Formula  Space group  System  Theory  Remark  Substitution energy [eV]
ordered Sn₀.₅Ge₀.₅  P-3m1  Sb_Ge, 1 in 18  rVV10  doubtful: it includes the strain energy of another functional's geometry  0.2
WNbSe₄  P-6m2  Cl_Se (next to 3 Nb), 1 in 16  PET-MAD-S 1.6 (machine-learned potential)  doubtful: it includes the strain energy of another functional's geometry  -1.0
vacancy-ordered double perovskite Cs2PbCl6  Fm-3m  Ga substituting for Pb, 1 in 4  PET-OMat-S+D3(BJ) (machine-learned potential)  -  -0.1
YRu2Si2  I4/mmm  Hf substituting for Y, 1 in 5  DFT (PBE)  doubtful: it includes the strain energy of another functional's geometry  0.9
ordered In₀.₅GaAl₀.₅O₃  R3  Ge_Ga (site 2 of 2), 1 in 8  DFT (PBE)  doubtful: it includes the strain energy of another functional's geometry  2.1
ordered K₀.₅Li₀.₅TaO₃  R3  Ba_K, 1 in 4  DFT (PBE)  doubtful: it includes the strain energy of another functional's geometry  -1.5
MoSSe  P-6m2  As substituting for Se (site 1 of 2), 1 in 12  DFT-LDA  doubtful: it includes the strain energy of another functional's geometry  1.5
bcc Fe  Im-3m  Mn_Fe, 1 in 32  MACE-MPA-0 (machine-learned potential)  -  0.3
TiReSi  P31m  Ag substituting for Re, 1 in 9  AM05  doubtful: it includes the strain energy of another functional's geometry  1.8
CrCuS₂  R3m  Te_S (4-fold site), 1 in 14  revTPSS  doubtful: it includes the strain energy of another functional's geometry  1.4
AuPd  R-3m  Pt_Au, under -0.5% of biaxial strain in the (0001) plane ({111} on the underlying cubic axes), 1 in 16  DFT (PBEsol)  -  0.4
YSc4InN6  Cm  Sn substituting for Sc (site 3 of 4), 1 in 8  PET-OMat-S (machine-learned potential)  -  5.2
ordered AlP₀.₇₅As₀.₂₅  P-4m2  Se_P (site 2 of 2), under +1.5% of biaxial strain in the (001) plane, 1 in 12  DFT (PBE)  -  0.6
Cu₂Na  Fd-3m  La_Na, 1 in 8  r2SCAN meta-GGA  -  -0.7
willemite-II Si3N4  I-43d  In substituting for Si, 1 in 12  SCAN  doubtful: it includes the strain energy of another functional's geometry  5.0
cotunnite-type CaH2  Pnma  Y substituting for Ca, 1 in 8  MACE-MPA-0 (machine-learned potential)  -  0.1
rock-salt YSb  Fm-3m  Ti substituting for Y, 1 in 16  DFT (PBEsol)  -  2.2
WGeSi  Cm  Ga_Ge (site 2 of 5), 1 in 15  PET-OMAD-S (machine-learned potential)  -  -0.1
trigonal Se  -  P_Se, 1 in 27  DFT (PBE)  doubtful  0.5
Sn₂Si₅Ge₇  Cm  Al_Si (site 3 of 3), 1 in 10  MACE-MPA-0 (machine-learned potential)  -  0.1
ordered PbTe₀.₅S₀.₅  R-3m  Cl_S, 1 in 7  SevenNet-l3i5 (machine-learned potential)  -  -0.7
Ge₉Si₅  Cm  As_Si (site 2 of 5), 1 in 15  DFT (PBE)  doubtful: it includes the strain energy of another functional's geometry  0.5
MnAl12  Im-3  Si substituting for Al, 1 in 24  PET-OMat-S (machine-learned potential)  -  0.3
SnTiS₃Se  P3m1  Te_Se, 1 in 4  DFT-LDA  doubtful: it includes the strain energy of another functional's geometry  0.4
ordered Si₀.₅Ge₀.₄Sn₀.₁  Imm2  S_Ge (next to 4 Ge), 1 in 20  DFT (PBE)  -  1.2
ordered ZrGe₀.₅Si₀.₅O₄  I-4  Y_Zr (site 1 of 2), 1 in 4  MACE-MPA-0 (machine-learned potential)  -  1.7
Ge₁₁Si  P1  P_Ge (site 7 of 11), 1 in 22  DFT (PBE)  doubtful  0.2
AlSc₅N₆  P2/m  Se_N (site 3 of 4), 1 in 12  DFT (PBE)  doubtful: it includes the strain energy of another functional's geometry  3.3
Sn₃TiS₈  R-3m  Sb_Sn, 1 in 12  r2SCAN+rVV10  -  0.8
YN  P6₃/mmc  Si_N, 1 in 24  MACE-MPA-0 (machine-learned potential)  -  4.9
ordered Ga₁.₅Al₀.₅NP  Cm  C_N (next to 4 Ga), 1 in 8  PBE+D3  doubtful: it includes the strain energy of another functional's geometry  2.1
Al2CS  P3m1  Si substituting for Al (4-fold site), 1 in 18  SCAN  doubtful: it includes the strain energy of another functional's geometry  2.9